DFT results

TiSnSSe3, 2D form, +2% uniaxial strain along the shortest lattice vector
functional: r2SCAN
uniaxial membrane stress (negative in compression): 1.338 N/m

NiSnO2Cl2, 2D form, -0.75% uniaxial strain along the shortest lattice vector
functional: LDA
remark: doubtful
uniaxial membrane stress (negative in compression): -0.876 N/m